HSE06 hybrid DFT gives Mg3Ag3Zn2 (Immm) a theoretical band gap of 0.00 eV.
DFT (PBEsol) gives CoNi4Pd (P4/mmm) a theoretical band gap of 0.00 eV.